DFT results

monoclinic HfO2 in P21/c, interstitial Ta, net spin 0 μB at charge +1 and 1 μB at charge 0 by HSE06 + one-dimensional multiphonon theory (remark: the carrier changes its orbital on the way; from an extrapolated curve; near or past the s-wave limit, so it only shows fast capture; such values missed their lab check badly, and real capture can be far faster) -> direct non-radiative multiphonon capture cross-section for electrons at 300 K, defect initially in charge state +1 2e-13 cm², direct non-radiative multiphonon capture cross-section for electrons at 150 K, defect initially in charge state +1 4.1e-13 cm², direct non-radiative multiphonon capture cross-section for electrons at 450 K, defect initially in charge state +1 1.3e-13 cm², electron trapping coefficient at 300 K via direct multiphonon emission, trap charge state +1 prior to capture 1.9e-06 cm³/s, apparent activation energy for thermally activated electron capture, from σn(T) near 300 K, capture at charge +1 -0.03 eV